* Pd4Al3 (Immm, no. 71): r²SCAN heat of formation -0.74 eV/atom
* Ti3W3Al2C4 (P-3m1, no. 164): r2SCAN+SOC heat of formation -0.41 eV/atom
* Ti4RuIrSi4 (C2/m): AM05 heat of formation -0.84 eV/atom
* RbFeSe2 (C2/c, no. 15): MACE-MPA-0 (machine-learned potential) heat of formation -0.66 eV/atom
* LaScCu2 (P4/mmm, no. 123): LDA (remark: doubtful: it includes the strain energy of another functional's geometry) heat of formation -0.16 eV/atom
* MnFePd (I4mm, no. 107): GGA-PBEsol (remark: not the ground state) heat of formation 0.13 eV/atom
* CaRh2GaSi (I4mm, no. 107): r²SCAN heat of formation -0.93 eV/atom
* Ca3Ag2Zn2P4 (P-3m1): PET-OMat-S (machine-learned potential) heat of formation -0.71 eV/atom
* Ga4AlAs2Sb3 (Cm, no. 8): GGA-PBEsol heat of formation -0.19 eV/atom
* CoPt2Cu (P4/mmm, no. 123): GGA-PBEsol heat of formation -0.12 eV/atom
* MgZn3S3Se (P3m1, no. 156): PET-OMAD-S (machine-learned potential) heat of formation -0.92 eV/atom
* Zr3TiSi4 (Cm): PET-MAD-S 1.6 (machine-learned potential) heat of formation -0.91 eV/atom
* W3Si2Ge4 (C2, no. 5): LDA (remark: doubtful: it includes the strain energy of another functional's geometry) heat of formation -0.06 eV/atom
* La3As2Sb (P-3m1, no. 164): vdW-DF3-opt2 heat of formation -1.47 eV/atom
* ZnGa2STeSe2 (P1, no. 1): GGA-PBEsol heat of formation -0.57 eV/atom
* TiPt2S3Se3 (P3m1): r2SCAN+D3(BJ) heat of formation -0.76 eV/atom
* Zr2AlSi2 (C2/c, no. 15): r²SCAN heat of formation -0.78 eV/atom
* Ba2SiSe4 (P21/m, no. 11): rev-vdW-DF2 (remark: doubtful: it includes the strain energy of another functional's geometry) heat of formation -1.48 eV/atom
* BaAg2Sn3 (P6/mmm, no. 191): optB88-vdW heat of formation -0.31 eV/atom
* KMg2BO3Cl2 (R32, no. 155): GGA-PBEsol heat of formation -2.40 eV/atom
* Nb6CN2 (P-31m, no. 162): HSE heat of formation -0.93 eV/atom
* ScPd2Cu (I4/mmm, no. 139): rev-vdW-DF2 heat of formation -0.70 eV/atom
* Hf4GaPC2 (P-6m2, no. 187): r2SCAN+SOC heat of formation -1.06 eV/atom
* AlSnS2 (I4/mcm): r²SCAN heat of formation -0.82 eV/atom